First-principles data

Calculations on K2LiIrCl6 [I4/m] with HSE06 yield a θD from the mean sound velocity of 191.3 K.
Calculations on Ti2V2C3N [Cmmm] with PBEsol yield a θD from the mean sound velocity of 956.4 K.
With BEEF-vdW, we obtain for Cu2Nb [I4/mmm] a θD from the mean sound velocity of 333.3 K.
With PBEsol, we obtain for VW3C4 [Pmm2] a θD from the mean sound velocity of 648.7 K.